DFT results

| Crystal | Symmetry | System | Method | Result | lab value |
|---|---|---|---|---|---|
| double perovskite Ba$_2$ScNbO$_6$ | - | - | DFT-PBE | density 5.94 g/cm³; energy above competing phases -64 meV/atom; cohesive energy 6.48 eV/atom | - |
| V6O13 | C2/m | - | DFT-r2SCAN | density 3.95 g/cm³; energy above competing phases -15 meV/atom; cohesive energy 6.01 eV/atom; states at Fermi level 0.23 per eV per atom | density = 3.9 g/cm³ (monoclinic) |
| orthorhombic BaFe$_2$O$_3$ | Imm2 | - | r2SCAN+U | density 6.03 g/cm³ | - |
| orthorhombic Sr$_7$Co$_2$O$_{10}$ | Imm2 | - | DFT-r2SCAN | density 5.24 g/cm³; energy above competing phases 35 meV/atom; cohesive energy 5.20 eV/atom; states at Fermi level 0.18 per eV per atom | - |
| orthorhombic AgFeS$_2$ | Pmc2$_1$ | - | DFT-r2SCAN | density 4.55 g/cm³; cohesive energy 3.79 eV/atom | AgFeS2 (chalcopyrite, I-42d): density = 4.53 g/cm³ |
| cubic ZrO$_2$ | - | - | r2SCAN+rVV10 | density 6.25 g/cm³; energy above competing phases 46 meV/atom; cohesive energy 7.65 eV/atom | density = 5.89 g/cm³ (cubic, single crystal); ZrO2 (monoclinic, P21/c): cohesive energy = 7.562 eV per atom (0 K) |
| rocksalt LiBr | Fm$\bar{3}$m | - | DFT-PBE | density 3.45 g/cm³; energy above competing phases 29 meV/atom; cohesive energy 3.04 eV/atom | density = 3.464 g/cm³ (298 K, given as specific gravity), cohesive energy = 148.7 kcal/mol |
| RbBiSe2 | R-3m | - | r2SCAN+rVV10 | density 5.94 g/cm³; energy above competing phases -43 meV/atom; cohesive energy 3.11 eV/atom | - |
| monoclinic AgFeOBr$_2$ | C2/c | - | r2SCAN+U+rVV10 | density 4.78 g/cm³; energy above competing phases 133 meV/atom | - |
| rhombohedral MoCrCN | R3m | - | DFT-r2SCAN | density 7.55 g/cm³; energy above competing phases 123 meV/atom; cohesive energy 5.77 eV/atom; states at Fermi level 0.18 per eV per atom | - |
| trigonal ZnCN$_2$ | P3$_1$21 | - | r2SCAN+rVV10 | density 3.15 g/cm³; energy above competing phases 35 meV/atom; cohesive energy 4.88 eV/atom | - |
| cubic LiYPtPb | F$\bar{4}$3m | - | DFT-PBE | density 10.31 g/cm³; cohesive energy 4.31 eV/atom; states at Fermi level 0.01 per eV per atom | - |
| hexagonal LaMgCu | P$\bar{6}$2m | - | DFT-PBE | density 5.22 g/cm³; energy above competing phases -5 meV/atom; cohesive energy 3.27 eV/atom; states at Fermi level 1.00 per eV per atom | - |
| LaRh3Ge2 | Cccm | no spin | DFT-r2SCAN | density 9.40 g/cm³; cohesive energy 5.56 eV/atom; states at Fermi level 0.20 per eV per atom | - |
| LTO La$_2$NiO$_4$ | - | - | DFT-PBE | density 6.91 g/cm³; energy above competing phases 78 meV/atom; cohesive energy 6.28 eV/atom | La2NiO4 (Fmmm): density = 7.02 g/cm³ (powder, 298 K, from literature cell parameters, X-ray density) |
| ScHfPt | Fddd | - | DFT-PBE | density 11.37 g/cm³; energy above competing phases 74 meV/atom; cohesive energy 6.14 eV/atom; states at Fermi level 1.08 per eV per atom | - |
| ThI2Br2 | I4_1md, #109 | - | r2SCAN+rVV10 | density 5.90 g/cm³; energy above competing phases 44 meV/atom; cohesive energy 4.09 eV/atom | - |
| monoclinic Ni$_8$PbBi | Cm | - | r2SCAN+rVV10 | density 10.11 g/cm³; energy above competing phases 82 meV/atom; cohesive energy 4.41 eV/atom; states at Fermi level 0.98 per eV per atom | - |
| monoclinic Bi$_2$TaO$_5$F | Pc | - | DFT-r2SCAN | density 9.46 g/cm³; energy above competing phases 0 meV/atom; cohesive energy 5.33 eV/atom | - |
| cubic YAu$_2$Zn | Fm$\bar{3}$m | - | DFT-r2SCAN | density 11.68 g/cm³; cohesive energy 3.76 eV/atom; states at Fermi level 0.47 per eV per atom | - |
| Tl4PbO3 | R3m | - | DFT-r2SCAN | density 9.49 g/cm³ | - |
| rocksalt VN | - | - | DFT-r2SCAN | density 6.05 g/cm³; cohesive energy 5.95 eV/atom; states at Fermi level 0.80 per eV per atom | density = 6.13 g/cm³ (298 K), cohesive energy = 6.24 eV per atom (NaCl type) |
| orthorhombic RbLiO | Pnma | - | DFT-PBE | density 3.38 g/cm³; energy above competing phases -5 meV/atom; cohesive energy 3.21 eV/atom | - |
| triclinic Sr$_2$C$_3$ON$_4$(CO$_3$) | P1 | - | r2SCAN+rVV10 | density 3.39 g/cm³; cohesive energy 6.01 eV/atom | - |
| SrFeF6 | C2/m | - | r2SCAN+U | density 4.16 g/cm³ | - |
| NaNpGeO6 | P312 | - | DFT-r2SCAN | density 5.97 g/cm³; cohesive energy 5.06 eV/atom | - |
| hexagonal NbSi$_2$ | - | - | DFT-PBE | density 5.60 g/cm³; energy above competing phases -190 meV/atom; cohesive energy 5.93 eV/atom; states at Fermi level 0.39 per eV per atom | density = 5.62 g/cm³ |
| cubic antiperovskite K$_3$AuO | - | - | r2SCAN+rVV10 | density 3.95 g/cm³; cohesive energy 2.69 eV/atom | - |
| inverse spinel NiMn$_2$O$_4$ | Imma | - | DFT-PBE | density 5.31 g/cm³; energy above competing phases 60 meV/atom; cohesive energy 4.96 eV/atom; states at Fermi level 0.03 per eV per atom | - |
| Cu2CoGeS4 | I-42m | - | DFT-r2SCAN | density 4.43 g/cm³; energy above competing phases -6 meV/atom; cohesive energy 3.98 eV/atom | density = 4.348 g/cm³ (tetragonal, X-ray density) |
| rhombohedral (H$_3$O)CoBr$_3$ | R3c | - | DFT-r2SCAN | density 3.97 g/cm³; energy above competing phases 50 meV/atom; cohesive energy 3.02 eV/atom | - |
| orthorhombic CrSeI | Pmmn | - | r2SCAN+rVV10 | density 5.21 g/cm³; energy above competing phases 6 meV/atom; cohesive energy 3.38 eV/atom | - |